Simulation summary

| compound | system | method | remark | closest Hf···H contact, Hf of the molecule to H of an inhibitor [Å] | z-position of the precursor Hf relative to the top heavy atom of the undisturbed layer [Å] | net Bader charge of the adsorbed molecule [e] |
|---|---|---|---|---|---|---|
| bare Ru(0001) | tetrakis(dimethylamido)hafnium adsorbed on a full inhibitor layer of butylphosphonic acid (bound by BuPO3H2 → PC4H10O3* + ½ H2; 5.7 per nm²), 1.57 nm² cell | r²SCAN+rVV10 | the reference layer relaxed to a lower form | 3.27 | 3.1 | 0.02 |
| bare (110) face of tungsten | tetrakis(dimethylamido)hafnium adsorbed on a full inhibitor layer of ethanol (bound by EtOH → C2H5O* + ½ H2; 6.7 per nm²), A = 1.48 nm² per cell | r²SCAN+rVV10 | - | 3.27 | 3.2 | 0.02 |
| non-crystalline HfO2 with 6.7 surface OH groups per square nanometer | tetrakis(dimethylamido)hafnium adsorbed on a full inhibitor layer of ethanol (bound by EtOH + OH* → C2H5O* + H2O; 5.9 per nm²), A = 1.19 nm² per cell | r²SCAN+rVV10 | one patch of a glass that a learned potential made | 3.10 | 0.8 | 0.02 |
| non-crystalline SiO2 with 4.1 surface OH groups per square nanometer | tetrakis(dimethylamido)hafnium adsorbed on a full inhibitor layer of pivalic acid (bound by tBuCOOH + OH* → C5H9O2* + H2O; 2.8 per nm²), A = 1.45 nm² per cell | r²SCAN+rVV10 | one patch of a glass that a learned potential made; the slab has a lower form | 3.15 | 0.8 | 0.03 |